{"formula": "thermal ALD of TaSi₂ on Si-terminated TaSi₂(101̄2) using TaI₅ and then Si₂H₆", "case": "doses: 10 Pa for 2 s then 100 Pa for 10 s, with 5 s purges", "xc": "a mean-field microkinetic model on RPBE//rev-vdW-DF2 (worse than guessing on published processes)", "remark": "this model missed its lab check; growth from the precursor alone may be false; saturation is unsure, as dense layers rebuild the surface; no growth of TaSi2; that may be false, as this functional puts deposition too far uphill", "net areal density of Si atoms added per cycle at 100 °C [atoms/nm²]": 0.00, "net areal density of Ta atoms added per cycle at 100 °C [atoms/nm²]": 0.00, "net areal density of Si atoms added per cycle at 200 °C [atoms/nm²]": 0.00, "net areal density of Ta atoms added per cycle at 200 °C [atoms/nm²]": 0.00, "net areal density of Si atoms added per cycle at 300 °C [atoms/nm²]": 0.036, "net areal density of Ta atoms added per cycle at 300 °C [atoms/nm²]": 0.018}